Within r2SCAN+rVV10, a neutral Sb atom on Si's site in clean Si(001)-2×1, with its top layer of P (2.36 nm² cell) (remark: a carrier lies partly on the slab's underside; a state is metallic, and so sensitive to the k-mesh) is found to have a mean length of the Sb atom's bonds to the host (in the fourth atomic layer (between the dimer rows)) of 2.59 Å, a mean length of the Sb atom's bonds to the host (in the sixth atomic layer) of 2.56 Å and a mean length of the Sb atom's bonds to the host (in the ninth atomic layer) of 2.56 Å.